Computed values

formula	system	theory	remark	result
α-cristobalite SiO2(101) surface with 4.9 single silanols/nm²	etch step (*O)3Si(OCH3) + HCl(g) → (*O)2SiCl(OCH3) + *OH (HCl breaking the Si-O back bond), lateral cell size: 1.63 nm²	r2SCAN+rVV10	not checked against measurements	adsorption energy before reaction (negative if bound) -0.50 eV; reaction energy (from the separated reactants to the product) 0.82 eV; reaction energy (from the separated reactants to the product, at the best site found) 0.05 eV
otherwise hydrogen-covered silicon (110) surface	reaction AsH2C(CH3)3(g) → AsHC(CH3)3* + H* (dissociative adsorption) at two top atoms that surface each other across a trough (bare Si and bare Si), 1.25 nm² simulation cell	rev-vdW-DF2//r2SCAN+rVV10	not checked against measurements; that state lies past the path's highest saddle	adsorption energy before reaction (negative if bound) -1.17 eV
H-terminated Si0.5Ge0.5(100)-(2×1) surface with one H per dimer atom	etch step H2O2(g) → H2O (near the surface, with no covalent bond to it) + O (on its neighbour Ge and the site's own Si), with the surface's Ge-Si parted (the first reaction of H2O2 near the Si-Ge dimer bond of (*Ge)2(*GeH)SiH), starting geometry around one Si atom: Si-H bond of 1.49 Å, Si-Ge bonds of 2.38, 2.39 and 2.44 Å, in a cell of 1.22 nm²	r2SCAN+rVV10	not checked against measurements; one random arrangement of the alloy	adsorption energy before reaction (negative if bound) -0.27 eV; reaction energy (from the separated reactants to the product) -4.25 eV
(2×1)-reconstructed Ge(100) carrying one Cl on every dimer atom	etch step (*Ge)GeCl3 + H(g) → *Ge• + GeHCl3(g) (H• breaking the last Ge-Ge back bond; once the site has reacted with 2 Cl2), in-plane supercell area: 1.28 nm2	HSE06-D3(BJ)//r2SCAN+rVV10 with a ωB97M-V cluster correction	not checked against measurements; includes the strain of a crowded layer	adsorption energy before reaction (negative if bound) 0.03 eV